First-principles data

Formula; Space group; Case; Method; Calculated smallest valence-to-conduction band gap at the same k-point [eV]
TaInC2; P6_3mc, No. 186; -; PBEsol; 1.062
ordered Cd0.5Hg0.5Br2; P-4m2, No. 115; ε_biax = +2% in the (001) plane; GW (G₀W₀@PBE); 2.998